## clean Si(001)-2×1, strained by −1.5% in its plane, reaction SiH2Cl2(g) → SiH2Cl* + Cl* (dissociative adsorption; the two halves go to the two atoms of one dimer) at whichever two nearby dimer atoms give the lowest path (bare Si and bare Si), 2.29 nm² cell
r²SCAN+rVV10 results
remark: this method missed its lab check on barriers
activation barrier (from the adsorbed state): 0.09 eV
transition-state energy (relative to the separated reactants): -0.37 eV
reverse barrier: 1.93 eV
overall barrier (largest rise from any state to a later one): 0.09 eV

## fluorine-functionalized amorphous SiO2 at a coverage of 4.1 F/nm², reaction aniline → NHPh* + H* (by N-H scission, opening one of the surface's Si-O bonds), 1.45 nm² supercell
rev-vdW-DF2//r²SCAN+rVV10 results
remark: r2SCAN+rVV10 missed its lab check on barriers; one patch of a glass that a learned potential made; the slab has a lower form
activation barrier (from the adsorbed state): 1.24 eV
transition-state energy (relative to the separated reactants): 0.65 eV

## amorphous Si3N4 slab bearing 4.3 NH2 and 4.3 NH per square nanometer of surface, etch step (*N)3Si(NH2) + HF(g) + H2O(g) → (*N)3SiF + H2O(g) + NH3(g) (HF replacing NH2, with H2O as the proton's relay), at the Si atom initially coordinated to four N atoms at 1.72, 1.75, 1.77 and 1.77 Å, breaking the 1.72 Å bond, 1.16 nm² supercell
RPBE//r²SCAN+rVV10 results
remark: r2SCAN+rVV10 missed its lab check on barriers; a barrierless path may exist; a higher saddle may lie on the way; its edge-sharing tetrahedra may be unusually reactive; one patch of a glass that a learned potential made; one site of one small amorphous model; the saddle covers only a later part of the step; the surface is metastable, as it has a lower form
activation barrier (from the adsorbed state): 0.97 eV
transition-state energy (relative to the separated reactants): 0.23 eV
overall barrier (largest rise from any state to a later one, desorption included): 0.97 eV

## amorphous HfO2 with 6.7 OH per nm², reaction [C4H9S]* + Hf(OtBu)4 → OtBu* + [C4H9S]Hf(OtBu)3 (Hf(OtBu)4 = tetrakis(tert-butoxo)hafnium) at a full inhibitor layer of butanethiol (bound by BuSH + OH* → C4H9S* + H2O; 3.3 per nm²), 1.19 nm² cell
HSE06-D3(BJ)//r²SCAN+rVV10 results
remark: not checked against measurements; crowded by its periodic images; from a constrained structure, not a true saddle; one patch of a glass that a learned potential made
activation barrier (from the adsorbed state): 2.10 eV

## otherwise H-passivated Ge(001)-2×1 surface, reaction Ge2H6(g) → Ge2H5* + H* (dissociative adsorption) at the two atoms of one dimer (bare Ge and bare Ge), 2.56 nm² surface cell
RPBE//r²SCAN+rVV10 results
remark: r2SCAN+rVV10 missed its lab check on barriers
activation barrier (from the adsorbed state): 0.39 eV
transition-state energy (relative to the separated reactants): 0.64 eV
reverse barrier: 1.61 eV
overall barrier (largest rise from any state to a later one): 0.64 eV

## a-Al2O3 slab with 7.2 surface OH per nm², reaction C5H7O2* + H* → Hacac at a full inhibitor layer of acetylacetone (enol) (bound by Hacac + OH* → C5H7O2* + H2O; 3.6 per nm²), 1.11 nm² supercell
r²SCAN+rVV10 results
remark: this method missed its lab check on layers' densities and losses; one patch of a glass that a learned potential made; the slab has a lower form
activation barrier: 1.15 eV
reaction energy (to the adsorbed products): 0.52 eV
reaction energy (to the separated products): 1.17 eV
desorption energy of the gaseous product: 0.65 eV

## ZrO2(-111) (monoclinic phase, bare surface), etch step CH3F(g) → CH3 (on 1 O) + F (on 1 Zr) (CH3F breaking its C-F bond), 1.33 nm² surface cell
HSE06-D3(BJ)//r²SCAN+rVV10 results
remark: not checked against measurements
activation barrier (from the adsorbed state): 1.67 eV
transition-state energy (relative to the separated reactants): 1.00 eV
reverse barrier: 2.93 eV

## (100)-oriented Si0.5Ge0.5 with a 2×1 surface whose dimer atoms each carry one H, etch step (*Ge)(*Si)Si(OH)2 + H2O(g) → (*Ge)Si(OH)3 + *SiH (H2O breaking the Si-Si back bond; once the site has reacted with 1 H2O), at the Si that starts bonded to O at 1.64, O at 1.65, Si at 2.36 and Ge at 2.41 Å, whose 2.36 Å bond breaks, 1.22 nm² cell
RPBE//r²SCAN+rVV10 results
remark: r2SCAN+rVV10 missed its lab check on barriers; one random arrangement of the alloy
activation barrier (from the adsorbed state): 1.46 eV
transition-state energy (relative to the separated reactants): 1.27 eV
reverse barrier: 1.67 eV